Calculated properties

crystal  symmetry  functional  result  experiment
monoclinic BaSe2  C2/c  r²SCAN+rVV10  crystallographic density Dx 4.96 g cm⁻³; energy above the convex hull of competing phases 11 meV/atom; E_coh 4.18 eV/atom  density = 4.94 g/cm³ (ThC2 type, X-ray diffraction)
orthorhombic KW19N30  Amm2  r2SCAN  crystallographic density Dx 11.14 g cm⁻³; energy above the convex hull of competing phases 111 meV/atom; E_coh 6.37 eV/atom; DOS(EF) 0.22 per eV per atom  -
hexagonal Ta6MoN7  P-62m  r2SCAN  crystallographic density Dx 13.45 g cm⁻³; energy above the convex hull of competing phases 10 meV/atom; E_coh 7.44 eV/atom; DOS(EF) 0.21 per eV per atom  -
monoclinic GdIn23As8Se24  Cm  r²SCAN+rVV10  crystallographic density Dx 5.35 g cm⁻³; energy above the convex hull of competing phases 48 meV/atom; E_coh 3.36 eV/atom  -
monoclinic SbPSeS2  P2_1/c  r²SCAN+D4  crystallographic density Dx 3.84 g cm⁻³; energy above the convex hull of competing phases 55 meV/atom  -
Ba35GdGe16O4  Pm  r2SCAN  crystallographic density Dx 5.09 g cm⁻³; energy above the convex hull of competing phases 52 meV/atom; E_coh 3.57 eV/atom; DOS(EF) 0.14 per eV per atom  -
hexagonal NbRe5N3  P6_3mc  r2SCAN  crystallographic density Dx 16.90 g cm⁻³; energy above the convex hull of competing phases 51 meV/atom; E_coh 6.84 eV/atom; DOS(EF) 0.37 per eV per atom  -
monoclinic Pd6InBi11  C2  r2SCAN  crystallographic density Dx 10.85 g cm⁻³; energy above the convex hull of competing phases 22 meV/atom; E_coh 3.12 eV/atom; DOS(EF) 0.41 per eV per atom  -
tetragonal (CH4)(S8)  P4/n  r²SCAN+rVV10  crystallographic density Dx 1.85 g cm⁻³; energy above the convex hull of competing phases 4 meV/atom; E_coh 3.30 eV/atom  -
orthorhombic perovskite NdInO3  -  r2SCAN  crystallographic density Dx 7.46 g cm⁻³; energy above the convex hull of competing phases -20 meV/atom  -
monoclinic Rb7AgCrMo7Sb8O48  Cm  r2SCAN  crystallographic density Dx 4.80 g cm⁻³; energy above the convex hull of competing phases 22 meV/atom; E_coh 4.74 eV/atom  -
CsSc3Te4  P-3m1  PBEsol  crystallographic density Dx 5.46 g cm⁻³; energy above the convex hull of competing phases 7 meV/atom; DOS(EF) 0.40 per eV per atom  -